| formula | symmetry | functional | result |
|---|---|---|---|
| cubic V2WNb | #225 | GGA-PBEsol | D_calc 10.73 g/cm3; nearest-neighbor distance averaged over all atoms 2.670 Å; length of lattice vector a 6.165 Å; ⟨dNN⟩ (Nb site, 8-fold coordination) 2.670 Å |
| tetragonal ordered PbS0.5Se0.5 | #99 | rev-vdW-DF2 | D_calc 7.794 g/cm3; nearest-neighbor distance averaged over all atoms 2.982 Å; length of lattice vector a 4.285 Å; c lattice constant 6.098 Å; ⟨dNN⟩ (Pb site, 3-fold coordination) 3.014 Å |